Computed values

PBE run on GaAlN₂ (gallium aluminum nitride) [Pmc2₁] finished: hole mass (harmonic mean over directions) = 0.593 m_e
PBE run on rutile MgF₂ [P4₂/mnm], under uniaxial strain of -1% in the [001] direction finished: hole mass (harmonic mean over directions) = 3.001 m_e
PBEsol run on β-cristobalite SiO₂ [I4̄2d], (001) biaxial strain, ε = +2% finished: hole mass (harmonic mean over directions) = 2.544 m_e, energy relative to the unstrained cell = 1.027 meV/atom, mean in-plane stress, positive in tension = 0.753 GPa
revPBE run on rock-salt NaCl [Fm-3m] finished: hole mass (harmonic mean over directions) = 1.341 m_e
r²SCAN run on rock salt CaSe [Fm3̄m], under 1.5 GPa pressure finished: hole mass (harmonic mean over directions) = 0.422 m_e
GLLB-SC run on antifluorite Li2Te [Fm-3m], -1.2% uniaxial strain along [111] finished: hole mass (harmonic mean over directions) = 0.522 m_e
LDA run on RbAg₃Br₄ (rubidium silver bromide) [Pm3̄m] (remark: doubtful: the gap is so narrow that the bands may be inverted) finished: hole mass (harmonic mean over directions) = 0.659 m_e
PBE+D3 run on wurtzite CdS, under 1.5 GPa pressure finished: hole mass (harmonic mean over directions) = 0.354 m_e; vs experiment: CdS (P63mc) at ambient pressure: hole mass 0.8 m_e (density-of-states)
PBEsol run on antifluorite Na₂Te finished: hole mass (harmonic mean over directions) = 0.618 m_e, shear modulus (Hill average) = 11.32 GPa, Young's modulus (Hill average) = 28.60 GPa, elastic constant C11 = 34.20 GPa, elastic constant C12 = 13.09 GPa
PBEsol run on ZnSe (zinc selenide) finished: hole mass (harmonic mean over directions) = 0.217 m_e; vs experiment: hole mass 0.6 m_e (zincblende, 300 K)
PBE run on ZnSiN₂ [R3m] finished: hole mass (harmonic mean over directions) = 0.606 m_e
PBEsol+D3(BJ) run on rock salt SrO [Fm3̄m], (111) biaxial strain, ε = +0.5% finished: hole mass (harmonic mean over directions) = 0.811 m_e, energy relative to the unstrained cell = 0.451 meV/atom, mean in-plane stress, positive in tension = 0.957 GPa